When Janus monolayer PbGeS$_2$ of SnS type with Ge–S in the top sublayer and Pb–S in the bottom sublayer (after relaxation of an initially polar structure) is calculated with DFT (LDA) (remark: not checked against measurements), the effective charge from the dipole moment per metal atom divided by its polar displacement is 4.5 e.